{"formula": "Zr2Au2Zn15", "sg": "R-3m", "xc": "r2SCAN meta-GGA", "magnitude of e²qQ/h at the Au site [MHz]": 51.7, "highest Au NQR frequency [MHz]": 25.9}
{"formula": "InSbTe2", "sg": "R3m", "case": "holes", "xc": "HSE06 + spin-orbit coupling", "thermopower S with 1e+19 carriers/cm³ at room temperature [μV/K]": 9}
{"formula": "Hf3TiO8", "sg": "I-42m", "xc": "r2SCAN meta-GGA", "polaron effective mass mp* (holes) [m_e]": 5.0}
{"formula": "ZrNBr on BiClTe", "xc": "HSE06 with a spin-orbit shift", "calculated band gap Eg of BiClTe [eV]": 1.337, "calculated band gap Eg of ZrNBr [eV]": 2.579}
{"formula": "BaYAuTeSe2", "sg": "Cmcm", "case": "197Au Mössbauer parameters", "xc": "r2SCAN+rVV10", "electric quadrupole splitting at the gold nucleus [mm/s]": 0.74, "principal EFG component Vzz at the Au site [×10²¹ V/m²]": 6.69, "Au-site field-gradient asymmetry parameter": 0.54}
{"formula": "Ba2CaBi2", "sg": "Cmc2_1", "case": "mobile holes (h⁺)", "xc": "HSE06 + spin-orbit coupling", "max. power factor/τ (Seebeck magnitude ≥ 100 μV/K, T = 300 K) [×10¹⁰ W/(m K² s)]": 4.2}
{"formula": "BaHfIr", "sg": "P4/nmm", "xc": "r2SCAN meta-GGA", "magnitude of e²qQ/h at the Hf site [MHz]": 1252, "highest Hf NQR frequency [MHz]": 268, "principal EFG component Vzz at the Ir site [×10²¹ V/m²]": 2.43, "Ir-site field-gradient asymmetry parameter": 0.00, "magnitude of e²qQ/h at the Ir site [MHz]": 47.9, "highest Ir NQR frequency [MHz]": 24.0}
{"formula": "BaZnSi", "sg": "P63/mmc", "xc": "HSE06 + spin-orbit coupling", "intrinsic thermopower at 600 K [μV/K]": 0, "intrinsic thermopower at 900 K [μV/K]": 0}
{"formula": "La2Pt3Au4", "sg": "Fmmm", "xc": "r2SCAN meta-GGA", "magnitude of e²qQ/h at the Au site [MHz]": 296, "highest Au NQR frequency [MHz]": 164}
{"formula": "Mg2Rh5AuB2", "sg": "P4/mbm", "xc": "r2SCAN meta-GGA", "Mg-site field-gradient asymmetry parameter": 0.19, "principal EFG component Vzz at the Au site [×10²¹ V/m²]": -5.86, "Au-site field-gradient asymmetry parameter": 0.00}
{"formula": "ZnMoN2", "sg": "P63/mmc", "xc": "r2SCAN + spin-orbit coupling", "remark": "The undoped crystal's own electrons and holes change the coefficient by 10 μV/K or more up to 10¹⁹ per cm³ at 600 K and up to 10¹⁹ at 900 K, and the second set's often at heavier doping and lower temperature too. Those values, of which some even have their sign reversed, hang on the gap, and on giving electrons and holes the same relaxation time. r2SCAN usually makes a gap too narrow. HSE06 gives these bands a gap of 0.98 eV", "thermopower S (undoped, a direction, 300 K) [μV/K]": -159}
{"formula": "Ca2Nb2O7–Si interface", "xc": "r2SCAN meta-GGA", "remark": "a learned potential made the glass; this method failed its lab check", "volumetric mass density of the gate dielectric [g/cm^3]": 3.758, "high-frequency dielectric constant of the insulator": 3.582}
{"formula": "Cs4YNp3S8", "sg": "R-3m", "xc": "r2SCAN+rVV10", "calculated Eg (with SOC) [eV]": 0.17}
{"formula": "FeB-type LaSi", "sg": "Pnma", "xc": "r2SCAN meta-GGA", "DOS(EF) [per eV per atom]": 0.70}
{"formula": "As2Se3", "sg": "P-1", "xc": "r2SCAN + spin-orbit coupling", "intrinsic thermopower at 600 K [μV/K]": -274}
{"formula": "Si0.90625Sn0.09375/Si0.71875Ge0.28125 on Si(001)", "xc": "HSE06 + spin-orbit coupling", "remark": "the electron barrier from the first layer into the second missed its lab check", "band offset VBM(Si0.90625Sn0.09375) − VBM(Si0.71875Ge0.28125) [eV]": 0.035}
{"formula": "Sr3Pd2Au2Ge4", "sg": "Immm", "xc": "r2SCAN meta-GGA", "magnitude of e²qQ/h at the Au site [MHz]": 474, "highest Au NQR frequency [MHz]": 240}
{"formula": "Hf7Pt3", "sg": "P63mc", "xc": "r2SCAN meta-GGA", "principal EFG component Vzz at the Pt site [×10²¹ V/m²]": 45.0, "Pt-site field-gradient asymmetry parameter": 0.01}
{"formula": "Sc2Mg5Zr", "sg": "Amm2", "xc": "r2SCAN meta-GGA", "AFM–PM transition temperature TN [K]": 38}
{"formula": "BiAuO3", "sg": "Cmcm", "xc": "r2SCAN meta-GGA", "principal EFG component Vzz at the Au site [×10²¹ V/m²]": -13.6, "Au-site field-gradient asymmetry parameter": 0.11}
{"formula": "Ge(110) (Fd-3m)/AlP(110) (F-43m) interface", "xc": "r2SCAN+rVV10", "potential step due to the interface dipole [eV]": 0.19}
{"formula": "TiP2Se6", "sg": "R3", "xc": "r2SCAN+rVV10", "Ti RMS displacement per axis at 298 K [Å]": 0.105, "P RMS displacement per axis at 298 K [Å]": 0.102, "Se RMS displacement per axis at 298 K [Å]": 0.116}
{"formula": "RbHgPuS3", "sg": "Cmcm", "xc": "r2SCAN+rVV10", "Rb-site field-gradient asymmetry parameter": 0.12, "principal EFG component Vzz at the Hg site [×10²¹ V/m²]": -26.1, "Hg-site field-gradient asymmetry parameter": 0.21}
{"formula": "CsRb2AuO2", "sg": "Pnma", "case": "197Au Mössbauer spectrum", "xc": "r2SCAN+rVV10", "electric quadrupole splitting at the gold nucleus [mm/s]": -6.19, "principal EFG component Vzz at the Au site [×10²¹ V/m²]": -58.4, "Au-site field-gradient asymmetry parameter": 0.00}